Calculated properties

Calculations on polar o-HfO2 with 6.25% of the cations replaced by Mg and 3.12% of the O sites left vacant as compensation (stress-free, one quasi-random Hf30Mg2O62 cell, uniform polarization reversal with the polar and spacer layers swapping roles) with r²SCAN+rVV10 (remark: another path to the same state is lower) yield a volume per cation site (TS) of 35.32 Å^3 and a calculated energy band gap (at the transition state) of 4.15 eV.

With r²SCAN+rVV10, we obtain for wurtzite-structure ZnO containing 8.33 at.% sodium and 8.33 at.% aluminum relative to total cations (stress-free, one quasi-random Zn40Na4Al4O48 cell) a unit-cell volume per cation site of 23.58 Å^3, a ratio of the c to the a lattice parameter of 1.605 and an average internal parameter u of 0.3819.

Calculations on polar orthorhombic (Pca21) Hf0.5Zr0.5O2 with Ce on 6.25% of the cation sites (clamped to the polar phase's (111) plane at +2% biaxial strain, in its own lowest orientation, one quasi-random Hf15Zr15Ce2O64 cell) with r²SCAN+rVV10 yield a unit-cell volume per cation site of 34.80 Å^3 and a mean in-plane stress (tensile positive) of 6.8 GPa.

With r²SCAN+rVV10, we obtain for layered hexagonal (held flat) ZnO with uncompensated vacancies on 2.08% of the O sites (stress-free, Zn48O47 cell) a unit-cell volume per cation site of 22.29 Å^3 and a ratio of the c to the a lattice parameter of 1.310.

Calculations on barium-doped tetragonal HfO2 (space group P42/nmc) with Ba on 3.12% of its cation sites and compensating vacancies on 1.56% of its O sites (clamped to the polar phase's (111) plane at +3% biaxial strain, in its own lowest orientation, one quasi-random Hf31BaO63 cell) with r²SCAN+rVV10 (remark: the tetragonal cell is distorted, and is tetragonal only on average) yield a unit-cell volume per cation site of 34.34 Å^3 and a mean in-plane stress (tensile positive) of 4.0 GPa.

Calculations on polar o-Hf0.5Zr0.5O2 with 6.25% of the cations replaced by Gd and 1.56% of the O sites left vacant as compensation ((001) film at +1% biaxial strain, one quasi-random Hf15Zr15Gd2O63 cell, lowest unconstrained path found for polarization reversal in 32 formula units) with r²SCAN+rVV10 (remark: the saddle is unconfirmed; 4f levels left out) yield a volume per cation site (TS) of 34.48 Å^3 and a calculated energy band gap (at the transition state) of 3.99 eV.

With r²SCAN+rVV10, we obtain for rock salt ZnO with uncompensated vacancies on 6.25% of the O sites (stress-free, Zn48O45 cell) (remark: an electronic state is unsure) a unit-cell volume per cation site of 19.12 Å^3.

Calculations on indium and tantalum co-doped o-Hf0.5Zr0.5O2 (Pbcn), dopant contents 12.5% In and 12.5% Ta of cation sites (stress-free, one quasi-random Hf12Zr12In4Ta4O64 cell) with r²SCAN+rVV10 yield a unit-cell volume per cation site of 36.58 Å^3.